FeW17Si36 [No. 123] was studied in r²SCAN, where its K_0 equals 229 GPa.
Within HSE06, NbTiYO6 [No. 14] is found to have a theoretical minimum vertical gap between the valence and conduction bands of 4.95 eV and a theoretical E_g (with SOC) of 4.95 eV.
Within r²SCAN, the (0001) surface of ThPt12 [R-3m] is found to have a surface formation energy of 1.5 J/m².
Ba4CuScHf2O9Se [P4/nmm] was studied in r²SCAN, where its density ρ equals 7.10 g cm⁻³, its ΔE vs. competing phases equals 1 meV per atom and its cohesive energy E_c equals 6.37 eV/atom.
RhRuBaGe2 [No. 119] was studied in r²SCAN, where its magnetic moment equals 0.0 μB/atom.
Within G0W0 from r²SCAN (with r²SCAN's spin-orbit coupling added), Cd2Cs2AsBr3 [No. 115] is found to have a theoretical E_g^dir (G0W0+SOC) of 2.52 eV and a theoretical direct QP gap minus fundamental QP gap (G_0W_0, SOC included) of 0.25 eV.
Within HSE06, InGaAs2 [Pmn21] is found to have a theoretical minimum vertical gap between the valence and conduction bands of 0.75 eV and a theoretical E_g (with SOC) of 0.65 eV. When Ga0.5In0.5As (alloy, F-43m) is measured, the band gap is 0.72 eV (polycrystal, 300 K, direct, n = 5e16 to 2.5e18 cm-3, photoconductivity).
Within r²SCAN, Sc2KOTe2 [No. 123] is found to have a ΔH_f of -2.0 eV/atom.